Computed values

When a Hf-on-Sc substitution in Sc2Ru3Ni intermetallic (R-3m, no. 166) (substituted fraction x = 1/8) is calculated with r²SCAN+rVV10, the substitution energy E_sub is 0.1 eV. When a P-on-As substitution (site 1 of 3) in Al5 As3 Sb2 (R3m, no. 160) (substituted fraction x = 1/21) is calculated with DFT (LDA) (remark: doubtful: it includes the strain energy of another functional's geometry), the substitution energy E_sub is -0.1 eV. We ran DFT (r2SCAN) on a Hg-on-Al substitution (next to 8 Al, 3 Mo and 1 W) in WMo2Al8 intermetallic (C2/m, no. 12) (substituted fraction x = 1/24) and found that its DOS within ~0.4 eV of EF is 0.257 states/eV per atom. When a neutral Y vacancy in YAlSi2 (P-3m1) (32-atom cell, from the pure elements) is calculated with hybrid DFT (HSE06) (remark: doubtful: it includes the strain energy of another functional's geometry), the formation enthalpy is 3.3 eV. When the (11-20) surface of SrAuP (P-6m2) (10.6 Å film) is calculated with r²SCAN+rVV10, the vacuum work function is 3.5 eV. When a neutral Si monovacancy in C3 Si2 Ta1 (I-4m2, no. 119) (vs. pure elements, 30 atoms/cell) is calculated with PET-OMat-S (machine-learned potential), the formation enthalpy is 3.8 eV. We ran DFT (r2SCAN) on a Cd-on-Al substitution (site 2 of 4) in Mo3Al8 intermetallic (C2/m, no. 12) (substituted fraction x = 1/24) and found that its cell length a is 9.232 angstrom, its unit-cell edge length b is 3.645 angstrom, its cell parameter along the c axis is 10.02 angstrom, its average of the 12 shortest interatomic distances from the doping site is 2.802 angstrom and its lattice volume change on a per-atom basis is 0.917 %. We ran r²SCAN+SOC on neutral B at an interstitial site in Ru2CuAl3 intermetallic (P4/nmm, no. 129) (vs. pure elements, 24 atoms/cell) (remark: doubtful: it includes the strain energy of another functional's geometry) and found that its formation enthalpy is 3.2 eV.